Pd-Au-Sn compound PdAuSn4 (P4/mmm, tetragonal), 119Sn Mössbauer spectroscopy
functional: r2SCAN
Sn Mössbauer isomer shift with respect to CaSnO3 or SnO2: 2.43 mm/s
Sn quadrupole splitting: 0.44 mm/s
electric field gradient (EFG) Vzz at tin nuclei: -4.69 ×10²¹ V/m²
EFG asymmetry parameter η at the Sn site: 0.92

LaNi2Sn (Pnma), 119Sn Mössbauer spectrum
functional: r2SCAN
Sn Mössbauer isomer shift with respect to CaSnO3 or SnO2: 1.53 mm/s
Sn quadrupole splitting: -1.00 mm/s
electric field gradient (EFG) Vzz at tin nuclei: 11.8 ×10²¹ V/m²
EFG asymmetry parameter η at the Sn site: 0.35

CuSn4S8 (copper tin sulfide) (F-43m, cubic), 119Sn Mössbauer spectroscopy
functional: r2SCAN
Sn Mössbauer isomer shift with respect to CaSnO3 or SnO2: 1.59 mm/s
Sn quadrupole splitting: 0.09 mm/s
electric field gradient (EFG) Vzz at tin nuclei: -1.04 ×10²¹ V/m²
EFG asymmetry parameter η at the Sn site: 0.00

P2 Se3 Sn1 Y6 (C2/m, monoclinic), 119Sn Mössbauer spectroscopy
functional: r2SCAN
Sn Mössbauer isomer shift with respect to CaSnO3 or SnO2: 1.92 mm/s
Sn quadrupole splitting: -0.17 mm/s
electric field gradient (EFG) Vzz at tin nuclei: 1.91 ×10²¹ V/m²
EFG asymmetry parameter η at the Sn site: 0.66

SrIn2SnBr6 (strontium indium tin bromide) (R3, rhombohedral), 119Sn Mössbauer spectroscopy
functional: r²SCAN+rVV10
Sn Mössbauer isomer shift with respect to CaSnO3 or SnO2: 4.18 mm/s
Sn quadrupole splitting: -0.03 mm/s
electric field gradient (EFG) Vzz at tin nuclei: 0.40 ×10²¹ V/m²
EFG asymmetry parameter η at the Sn site: 0.00

Ca-In-Sn compound Ca2InSn (P2_1/m, monoclinic), 119Sn Mössbauer spectroscopy
functional: r2SCAN
Sn Mössbauer isomer shift with respect to CaSnO3 or SnO2: 1.91 mm/s
Sn quadrupole splitting: -0.25 mm/s
electric field gradient (EFG) Vzz at tin nuclei: 3.03 ×10²¹ V/m²
EFG asymmetry parameter η at the Sn site: 0.18

Hf-Rh-Sn compound Hf3Rh2Sn3 (P-62m, hexagonal), 119Sn Mössbauer spectroscopy
functional: r2SCAN
Sn Mössbauer isomer shift with respect to CaSnO3 or SnO2: 1.78 mm/s
Sn quadrupole splitting: 0.82 mm/s
electric field gradient (EFG) Vzz at tin nuclei: -9.76 ×10²¹ V/m²
EFG asymmetry parameter η at the Sn site: 0.28

Ta6RhSn (Pm-3), 119Sn Mössbauer spectrum
functional: r2SCAN
Sn Mössbauer isomer shift with respect to CaSnO3 or SnO2: 1.33 mm/s
Sn quadrupole splitting: 0.00 mm/s

Ba5SnCl5 (C2/m), 119Sn Mössbauer spectrum
functional: r²SCAN+rVV10
Sn Mössbauer isomer shift with respect to CaSnO3 or SnO2: 2.02 mm/s
Sn quadrupole splitting: 0.51 mm/s
electric field gradient (EFG) Vzz at tin nuclei: 5.34 ×10²¹ V/m²
EFG asymmetry parameter η at the Sn site: 0.98

Zr-Nb-Sn compound ZrNbSn (I4/mmm, tetragonal), 119Sn Mössbauer spectroscopy
functional: r2SCAN
Sn Mössbauer isomer shift with respect to CaSnO3 or SnO2: 1.66 mm/s
Sn quadrupole splitting: 0.27 mm/s
electric field gradient (EFG) Vzz at tin nuclei: -3.22 ×10²¹ V/m²
EFG asymmetry parameter η at the Sn site: 0.00

YMgSn (I4/mmm), 119Sn Mössbauer spectrum
functional: r2SCAN
Sn Mössbauer isomer shift with respect to CaSnO3 or SnO2: 1.83 mm/s
Sn quadrupole splitting: -0.54 mm/s
electric field gradient (EFG) Vzz at tin nuclei: 6.48 ×10²¹ V/m²
EFG asymmetry parameter η at the Sn site: 0.00

Rb2CdSnBr6 (rubidium cadmium tin bromide) (R-3, rhombohedral), 119Sn Mössbauer spectroscopy
functional: r²SCAN+rVV10
Sn Mössbauer isomer shift with respect to CaSnO3 or SnO2: 4.15 mm/s
Sn quadrupole splitting: -0.12 mm/s
electric field gradient (EFG) Vzz at tin nuclei: 1.44 ×10²¹ V/m²
EFG asymmetry parameter η at the Sn site: 0.00

Na3Tl3SnO8 (sodium thallium tin oxide) (R-3m, rhombohedral), 119Sn Mössbauer spectroscopy
functional: r2SCAN
Sn Mössbauer isomer shift with respect to CaSnO3 or SnO2: 0.32 mm/s
Sn quadrupole splitting: -0.33 mm/s
electric field gradient (EFG) Vzz at tin nuclei: 4.04 ×10²¹ V/m²
EFG asymmetry parameter η at the Sn site: 0.00

SrSnSi3O9 (P-6c2), 119Sn Mössbauer spectrum
functional: r2SCAN
Sn Mössbauer isomer shift with respect to CaSnO3 or SnO2: -0.16 mm/s
Sn quadrupole splitting: 0.02 mm/s
electric field gradient (EFG) Vzz at tin nuclei: -0.20 ×10²¹ V/m²
EFG asymmetry parameter η at the Sn site: 0.00

TlSnS3 (thallium tin sulfide) (P-1, triclinic), 119Sn Mössbauer spectroscopy
functional: r²SCAN+rVV10
Sn Mössbauer isomer shift with respect to CaSnO3 or SnO2: 1.27 mm/s
Sn quadrupole splitting: 0.31 mm/s
electric field gradient (EFG) Vzz at tin nuclei: -3.48 ×10²¹ V/m²
EFG asymmetry parameter η at the Sn site: 0.60

BaHgSnS4 (Ama2), 119Sn Mössbauer spectrum
functional: r²SCAN+rVV10
Sn Mössbauer isomer shift with respect to CaSnO3 or SnO2: 1.34 mm/s
Sn quadrupole splitting: 0.66 mm/s
electric field gradient (EFG) Vzz at tin nuclei: -7.70 ×10²¹ V/m²
EFG asymmetry parameter η at the Sn site: 0.41

Ti-Ta-Sn compound Ti3Ta3Sn2 (R32, rhombohedral), 119Sn Mössbauer spectroscopy
functional: r2SCAN
Sn Mössbauer isomer shift with respect to CaSnO3 or SnO2: 1.39 mm/s
Sn quadrupole splitting: -0.03 mm/s
electric field gradient (EFG) Vzz at tin nuclei: 0.35 ×10²¹ V/m²
EFG asymmetry parameter η at the Sn site: 0.00

Pt2SnSe3 (platinum tin selenide) (P-3m1, trigonal), 119Sn Mössbauer spectroscopy
functional: r2SCAN
Sn Mössbauer isomer shift with respect to CaSnO3 or SnO2: 2.90 mm/s
Sn quadrupole splitting: 0.50 mm/s
electric field gradient (EFG) Vzz at tin nuclei: -6.02 ×10²¹ V/m²
EFG asymmetry parameter η at the Sn site: 0.00

C1 N1 Sn2 Ti4 (P-3m1, trigonal), 119Sn Mössbauer spectroscopy
functional: r2SCAN
Sn Mössbauer isomer shift with respect to CaSnO3 or SnO2: 2.02 mm/s
Sn quadrupole splitting: 2.37 mm/s
electric field gradient (EFG) Vzz at tin nuclei: -28.6 ×10²¹ V/m²
EFG asymmetry parameter η at the Sn site: 0.00

O8 Si1 Sn6 (F-43m, cubic), 119Sn Mössbauer spectroscopy
functional: r2SCAN
Sn Mössbauer isomer shift with respect to CaSnO3 or SnO2: 2.96 mm/s
Sn quadrupole splitting: 2.75 mm/s
electric field gradient (EFG) Vzz at tin nuclei: -30.5 ×10²¹ V/m²
EFG asymmetry parameter η at the Sn site: 0.75

Mg-In-Sn compound Mg5InSn3 (P6_3/mcm, hexagonal), 119Sn Mössbauer spectroscopy
functional: r2SCAN
Sn Mössbauer isomer shift with respect to CaSnO3 or SnO2: 2.27 mm/s
Sn quadrupole splitting: 0.73 mm/s
electric field gradient (EFG) Vzz at tin nuclei: -8.68 ×10²¹ V/m²
EFG asymmetry parameter η at the Sn site: 0.30

Pd-Au-Sn compound PdAu2Sn3 (R-3c, rhombohedral), 119Sn Mössbauer spectroscopy
functional: r2SCAN
Sn Mössbauer isomer shift with respect to CaSnO3 or SnO2: 2.15 mm/s
Sn quadrupole splitting: 0.45 mm/s
electric field gradient (EFG) Vzz at tin nuclei: -5.37 ×10²¹ V/m²
EFG asymmetry parameter η at the Sn site: 0.08

Cu4SnP10 (R3m), 119Sn Mössbauer spectrum
functional: r2SCAN
Sn Mössbauer isomer shift with respect to CaSnO3 or SnO2: 2.52 mm/s
Sn quadrupole splitting: 0.92 mm/s
electric field gradient (EFG) Vzz at tin nuclei: -11.2 ×10²¹ V/m²
EFG asymmetry parameter η at the Sn site: 0.00

Hf-Al-Sn compound Hf6AlSn (P4/mmm, tetragonal), 119Sn Mössbauer spectroscopy
functional: r2SCAN
Sn Mössbauer isomer shift with respect to CaSnO3 or SnO2: 1.40 mm/s
Sn quadrupole splitting: 0.02 mm/s
electric field gradient (EFG) Vzz at tin nuclei: -0.28 ×10²¹ V/m²
EFG asymmetry parameter η at the Sn site: 0.00